Calculated properties

[r2SCAN+rVV10] HfF4 adsorbed on Ru(0001), with a full layer of H in fcc hollows, coverage 0.99 per nm², intact: Bader charge on the adsorbate (net, positive for electron loss) = -0.06 e, adsorbate-induced work-function shift, Δφ = 0.29 eV
[rev-vdW-DF2] MoCp(CO)(NO) adsorbed on Mo(110): Bader charge on the adsorbate (net) = -2.04 e, ΔΦ upon adsorption (1 adsorbate per 1.75 nm²) = -0.45 eV, top harmonic vibrational frequency of the adsorbed species = 3156 1/cm
[r2SCAN+rVV10] Ti(OiPr)4 adsorbed on bare C54-TiSi2(001), molecular adsorbate, areal density 0.64 nm⁻² (remark: the thin slab distorts; the surface is metastable, as it has a lower form): Bader charge on the adsorbate (net, positive for electron loss) = -0.60 e, adsorbate-induced work-function shift, Δφ = -0.47 eV
[r2SCAN+rVV10] HCHO/Rh(111), clean surface, molecular adsorbate, areal density 1.01 nm⁻²: Bader charge on the adsorbate (net, positive for electron loss) = -0.46 e, adsorbate-induced work-function shift, Δφ = -0.19 eV
[r2SCAN+rVV10] (3-aminopropyl)triethoxysilane adsorbed on Si(100)-(2×1), with one H on each dimer atom, molecular adsorbate, areal density 0.42 nm⁻²: Bader charge on the adsorbate (net, positive for electron loss) = 0.00 e, E_vac(after adsorption) − E_vac(before adsorption) = -0.41 eV
[rev-vdW-DF2] H adatom on Ir(111) precovered with 3.9 NH per nm², lateral cell area: 1.03 nm² (remark: the layer has a lower arrangement that the search missed; the search may have missed a lower arrangement of the layer): Bader charge on the adsorbate (net) = -0.09 e, ΔWF on adsorption = -0.01 eV, top harmonic vibrational frequency of the adsorbed species = 2089 1/cm
[r2SCAN+rVV10] Mo(C6H6)2 on am-HfO2 with a surface OH concentration of 6.7×10¹⁴ cm⁻², molecular adsorbate, areal density 0.84 nm⁻² (remark: one small patch, and a learned potential made the glass): Bader charge on the adsorbate (net, positive for electron loss) = 0.03 e, E_vac(after adsorption) − E_vac(before adsorption) = -0.13 eV
[r2SCAN+rVV10] BCl3 adsorbed on dried amorphous SiO2, with strained, exposed Si and 1.4 free OH per nm², coverage 0.69 per nm², intact (remark: one small patch, and a learned potential made the glass; the surface is metastable, as it has a lower form; at best metastable, as a reacted form is lower in r2SCAN+rVV10): Bader charge on the adsorbate (net, positive for electron loss) = -0.03 e, E_vac(after adsorption) − E_vac(before adsorption) = 0.33 eV
[r2SCAN+rVV10] 1,3-cyclohexadiene adsorbed on hydroxylated α-Al2O3(0001), with 15.3 bridging OH per nm², coverage 0.73 per nm², intact: Bader charge on the adsorbate (net, positive for electron loss) = 0.03 e, E_vac(after adsorption) − E_vac(before adsorption) = 0.08 eV
[r2SCAN+rVV10] HCl adsorbed on single-layer WS2 without a substrate, molecular adsorbate, areal density 0.72 nm⁻²: Bader charge on the adsorbate (net, positive for electron loss) = -0.02 e, E_vac(after adsorption) − E_vac(before adsorption) = 0.27 eV